Simulation summary

Task: estimate the PBEsol on HSE06 geometries result for the V$_\text{Ga}$-As$_\text{Ga}$ associate in zinc blende gallium arsenide (charge -2, spin 1/2, about Cs symmetry, nucleus: As with 3 Ga at 2.43 to 2.44 Å, 7.84 Å from the atom with the most spin) (remark: the isotropic part lacks core polarization; in a test radical the isotropic part was over 25% off the all-electron value).
Answer: Fermi contact hyperfine constant of ⁷⁵As 94.5 MHz and ⁷⁵As anisotropic HFCC (A∥ − A$_{iso}$)/2 5.96 MHz